## isolated Mo adatom on Cu(111) covered with 0.25 ML of S
PBEsol results
remark: not checked against measurements; the added element's arrangement is assumed
hopping diffusion barrier in the easiest direction: 1.645 eV